Calculated properties

r2SCAN with semicore states gives an O atom (bonded to 3 In and 1 Zn at 2.00 to 2.20 Å) in amorphous InGaZnO4 (defect-free, quenched sample 2) (remark: such values missed their lab check; a learned potential made the glass) a C_Q(¹⁷O) of -1.58 MHz.